Q: What does GGA-PBEsol give for Cr5GeB2 (I4/mcm)?
A: The shear modulus is 147.9 GPa and the modulus of elasticity is 373 GPa.

Q: What does r²SCAN+U give for Na3FeO3 (Cc)?
A: The shear modulus is 29 GPa and the modulus of elasticity is 74 GPa.